Within derived from HSE06, and from the study of self-trapping (r2SCAN, with the carrier's self-interaction removed), orthorhombic LiMoSbO₆ (Pna2₁) is found to have a computed energy gap minus the level depth of the self-trapped hole polaron of 1.70 eV.